Ba2AuH4 (I4/mmm) by phonons alone in r²SCAN, at 300 K => mean free path of electrons at 300 K 15.0 nm
matlockite lead chloride fluoride by r²SCAN+rVV10 => highest vibration at Γ, without the longitudinal shift 299 cm⁻¹, strongest Raman line between 120 and 400 cm⁻¹ 168 cm⁻¹, scattering efficiency of the strongest Raman line between 120 and 400 cm⁻¹ 173.5 10⁻⁹ per cm and steradian, scattering efficiency of all the Raman lines between 120 and 400 cm⁻¹, longitudinal ones aside 368.2 10⁻⁹ per cm and steradian, share of the strongest Raman line between 120 and 400 cm⁻¹ in the spectrum's area 41 %